Computed values

| Formula | System | Theory | Remark | Result |
|---|---|---|---|---|
| otherwise clean Si(001)-2×1, strained by +3.0% in its plane | reaction SiH2Cl* → SiHCl* + H* (decomposition of an adsorbed fragment; the group's H moves to a surface Si atom that is three or more bonds from its site, and its Si atom bonds to a surface Si atom that is two bonds from its site) at the two atoms of one dimer (Si-SiH2Cl and Si-Cl), 2.51 nm² cell | HSE06-D3(BJ)//r²SCAN+rVV10 | not checked against measurements; a bare dimer is flat rather than buckled in some state; on this stretched face a flat dimer may be lower; the reference surface relaxed to a lower form | reaction energy (ΔE_rxn) -0.74 eV; reaction energy into the product at the optimal site identified -0.68 eV |
| Hf2Si2O5N2 (amorphous) | reaction Hf-O + NH3 → Hf-NH2 + H-O of one molecule with one Hf-O bond, one 2.24 Å bond, chosen for its low-lying saddle point, between the attacked Hf (bonded to 6 O) and the leaving O (bonded to 1 Si and 2 Hf, at 98° and 142° to the bond) | r²SCAN on r²SCAN+rVV10 geometries | the same calculation in r2SCAN+rVV10 missed its lab check on reaction energies; a learned potential made the glass; other bonds change too; the search is unsure in glasses with a metal; includes a lasting rearrangement of the glass | reaction energy relative to the gas-phase molecule and the pristine glass (negative = exothermic) -0.16 eV |
| otherwise clean GaP(001)-2×4 with mixed dimers | reaction AsH3(g) + Cl* → AsH2* + HCl(g) (exchange with a surface group; the molecule's H atom bonds to the surface group's Cl atom, and the rest of the molecule stays on the surface) at a surface Ga atom, a neighbouring P bears H, 2.36 nm² cell | HSE06-D3(BJ)//r²SCAN+rVV10 | not checked against measurements | reaction energy from separated reactants to separated products 0.47 eV; reaction energy from isolated reactants to adsorbed products (before desorption) 0.09 eV; energy change on desorption of the product molecule (adsorbed → gas) 0.38 eV |
| CF2CCHC(CF2)OH* → CF2CCHC(CF2)O* + H* on θ-CuAl2(101) (Al/Cu-terminated) | - | r²SCAN+rVV10//rev-vdW-DF2 | not checked against measurements | ΔE of reaction with adsorbates at infinite separation -0.93 eV |
| otherwise H-passivated 3C-SiC(001)-2×1 | reaction CH3* + H* → CH2* + H2(g) (elimination from an adsorbed fragment; the group's H leaves with the other site's H) at the two atoms of one dimer (Si-CH3 and Si-H), surface cell area 1.52 nm² | ωB97M-V//r²SCAN+rVV10 | not checked against measurements; a structure isn't fully relaxed; its electronic state is in doubt | reaction energy to the separated products 3.77 eV; energy needed to release the adsorbed product into the gas phase 0.04 eV |
| reaction Mo((CH3)3CNH)((CH3)3CN)N* → Mo((CH3)3CN)2N* + H* on Mo/N-terminated β-Mo2N(001) | - | r²SCAN+rVV10//rev-vdW-DF2 | this method puts whole depositions too far uphill; the program warned about an electronic state | ΔE of reaction with adsorbates at infinite separation 0.04 eV |
| Ge(111), with one H on each top Ge atom | etch step (*Ge)3GeI + I2(g) → (*Ge)2GeI2 + *GeI (I2 breaking the Ge-Ge back bond), 1.25 nm² cell | r²SCAN+rVV10 | not checked against measurements; a ligand bridges two atoms, which the equation doesn't show; other bonds change too | reaction energy ΔEr from the isolated reactants to the product 1.33 eV |
| reaction Al(CH3CH(CH2)CH3)2(CH3O)* → Al(CH3CH(CH2)CH3)(CH3O)* + CH3CH(CH2)CH3* on Al-terminated D023-ZrAl3(110) | - | optB88-vdW//rev-vdW-DF2 | this method puts whole depositions too far uphill | ΔE of reaction with adsorbates at infinite separation -0.19 eV |
| clean Cu(111) | reaction Me* + H* → CH4 (ligand's removal by adsorbed hydrogen; following CH4 → Me* + H*), surface cell area 0.88 nm² | r²SCAN+rVV10 | not checked against measurements | reaction energy to the separated products -0.33 eV; energy change of reaction up to the adsorbed products -0.48 eV; energy needed to release the adsorbed product into the gas phase 0.15 eV |
| surface reaction CH3CH2OH_ads → CH3CHOH_ads + H_ads on Ru(0001) with 5.9 × 10¹⁴ cm⁻² of preadsorbed Cl | 1.02 nm² surface supercell | optB88-vdW//rev-vdW-DF2 | not checked against measurements | ΔE of reaction with adsorbates at infinite separation 0.40 eV |
| Al(acac)Cl* → Al(acac)* + Cl* on the Al/Ru-terminated RuAl(110) surface | acac: acetylacetonate | rev-vdW-DF2 | this method puts whole depositions too far uphill | ΔE of reaction with adsorbates at infinite separation 0.51 eV |
| elementary step MoOCl4(ads) + SiCl3(ads) → MoOCl3(ads) + SiCl4(ads) on Mo/Si-terminated tetragonal MoSi2(110) | - | RPBE//rev-vdW-DF2 | this method puts whole depositions too far uphill | ΔE of reaction with adsorbates at infinite separation -0.20 eV |
| hydroxylated wurtzite ZnO(10-10) with 3.0 singly coordinated (terminal) OH, 3.0 bridging OH and 3.0 H2O per nm² | reaction O-H* + WF6 → O-WF5* + HF (first ligand exchange), surface cell area 1.34 nm² | rev-vdW-DF2//r²SCAN+rVV10 | not checked against measurements | reaction energy at the most stable site found, from separated reactants to separated products -0.69 eV |
| the reaction CHCCHC* → 2 CHC* on Rh(100) | - | RPBE//rev-vdW-DF2 | not checked against measurements | ΔE of reaction with adsorbates at infinite separation -0.23 eV |
| scission of surface-bound CHCCHCHCHC into surface-bound CCHCHCHC and CH on Pt(111) | - | optB88-vdW//rev-vdW-DF2 | not checked against measurements | ΔE of reaction with adsorbates at infinite separation -0.43 eV |
| reaction NH3* + O* → NH2* + OH* on the Ir(100) surface | - | optB88-vdW//rev-vdW-DF2 | not checked against measurements | ΔE of reaction with adsorbates at infinite separation -0.34 eV |
| NH(a) → H(a) + N(a) dissociation step on the Al-terminated Ni2Al3(10-11) facet | - | r²SCAN+rVV10//rev-vdW-DF2 | not checked against measurements | ΔE of reaction with adsorbates at infinite separation -0.55 eV |
| (10-10) surface of AlN with one OH group on each outermost aluminum atom and one hydrogen atom on each outermost nitrogen atom | reaction O-H* + TiCl4 → O-TiCl3* + HCl (first ligand exchange), 0.93 nm² surface cell | r²SCAN+rVV10 | not checked against measurements; other bonds change too | reaction energy from separated reactants to separated products -0.80 eV; reaction energy from isolated reactants to adsorbed products (before desorption) -1.18 eV; energy change on desorption of the product molecule (adsorbed → gas) 0.38 eV |
| β-Si3N4(0001) with surface group densities of 6.0 nm⁻² for NH2 and 6.0 nm⁻² for NH | etch step (*N)SiF3 + Cl2(g) → *NCl + SiClF3(g) (Cl2 breaking the last Si-N back bond; once the site has reacted with 2 HF; the site also has a dative bond), 1.50 nm² supercell | r²SCAN+rVV10 | not checked against measurements; other bonds change too; the by-product is still bonded; the reference surface relaxed to a lower form | reaction energy from separated reactants to adsorbed products -0.64 eV; energy required to desorb the volatile reaction product 0.65 eV |
| SiH2I2* → SiHI2* + H* step on IrSi(011) with Si termination, axes b < a < c, and 5.1 F per nm² preadsorbed | 1.57 nm² surface supercell | RPBE//rev-vdW-DF2 | not checked against measurements; it may split as it lands | ΔE of reaction with adsorbates at infinite separation -1.40 eV |
| reaction Mo(CH2CHCH2)Cp(CO)2* + O* → Mo(CH2CHCH2)(CO)2* + cyclo[CH(O)CHCHCHCH]* on Mo(111) | - | r²SCAN+rVV10//rev-vdW-DF2 | this method puts whole depositions too far uphill | ΔE of reaction with adsorbates at infinite separation 0.40 eV |
| bare Cu2O(111) | reaction ZnEt2 → ZnEt* + Et* (dissociative adsorption), 1.24 nm² surface cell | HSE06-D3(BJ)//r²SCAN+rVV10 | not checked against measurements; the reference surface relaxed to a lower form | ΔE from reactants at infinite separation to product -1.80 eV; ΔEr (separated reactants → product) at the best site found -1.73 eV |
| β-ZrF4 (100) surface | ligand transfer F* + SiCl4 → Cl* + SiFCl3, which hands Cl to a top Zr atom (originally bonded to 6 F; already with 2 Cl in place of as many F), surface unit cell of 1.54 nm² | r²SCAN+rVV10 | not checked against measurements; other bonds change too | reaction energy from the separated reactants to the separated products -0.25 eV |
| amorphous Si46N32C26H28 (SiCN:H, [H] = 21 at.%) | reaction Si-H + H2 → Si-H + H2 of one molecule with one Si-H bond, scission of one typical 1.49 Å bond, first shell of attacked Si: 1 H + 2 N + 1 C, of departing H: 1 Si | rev-vdW-DF2 on r²SCAN+rVV10 geometries | the same calculation in r2SCAN+rVV10 missed its lab check on reaction energies; the glass is a bond-switching model; this glass's gap and easiest reactions may be those of defects; an exchange, so it measures only a rearrangement of the glass | ΔEr (free gas + empty glass → reacted glass + free gaseous byproduct, < 0 if favorable) 0.00 eV |
| reaction Hf(N(CH3)2)3(NH2)(Cp)* → Hf(N(CH3)2)2(NH2)(Cp)* + N(CH3)2* on Hf/N-terminated HfN(100) | - | RPBE//rev-vdW-DF2 | this method puts whole depositions too far uphill | ΔE of reaction with adsorbates at infinite separation -1.14 eV |
| (01-12) surface of α-AlF3 at its pentacoordinate site | ligand transfer F* + SiCl4 → Cl* + SiFCl3, which hands Cl to a top Al atom (originally bonded to 5 F), surface unit cell of 1.92 nm² | r²SCAN+rVV10 | not checked against measurements; the ligand ends on another atom | reaction energy from the strongest-bound state located to the separated products 1.18 eV |
| reaction CoCl2* + H* → CoCl* + HCl* on Al/Co-terminated CoAl(110) precovered with 6.6 H per nm² | 0.91 nm² surface supercell | optB88-vdW//rev-vdW-DF2 | this method puts whole depositions too far uphill | ΔE of reaction with adsorbates at infinite separation 1.11 eV |
| the reaction SiH2Cl2* → SiH2Cl* + Cl* on Si-terminated PtSi(011) (axes b < a < c) precovered with 17.7 Pt per nm² | 1.58 nm² cell | optB88-vdW//rev-vdW-DF2 | not checked against measurements; an adsorbed state may be short-lived; it may split as it lands | ΔE of reaction with adsorbates at infinite separation -0.70 eV |
| unpassivated surface of amorphous Al2O3 | etch step *AlCl + HCl(g) → *AlCl-Cl + H (on 1 Cl) (HCl splitting its H-Cl bond; once the site has reacted with 1 HCl), initial Al coordination: O at 1.71, O at 1.79, O at 1.82, Cl at 2.11 Å, lateral cell area 1.11 nm² | RPBE//r²SCAN+rVV10 | not checked against measurements; one patch of a glass that a learned potential made; other bonds change too; the product isn't quite the equation's | energy of the product state with respect to the non-interacting reactants -0.11 eV |
| HN(CH3)2* dissociation to N(CH3)2* + H* on the Ti5Si3(0001) surface exposing both Si and Ti | - | rev-vdW-DF2 | not checked against measurements; the program warned about an electronic state | ΔE of reaction with adsorbates at infinite separation -1.64 eV |
| reaction AlH2(Cp)* → AlH2* + (Cp)* on Al/Cu-terminated η2-CuAl(001) (axes b < c < a) | - | rev-vdW-DF2 | this method puts whole depositions too far uphill | ΔE of reaction with adsorbates at infinite separation -0.14 eV |
| reaction NiCp(NO)* → Ni(NO)* + (Cp)* on Ni(111) | - | rev-vdW-DF2 | this method puts whole depositions too far uphill; a ligand is bound by another atom than usual | ΔE of reaction with adsorbates at infinite separation -0.12 eV |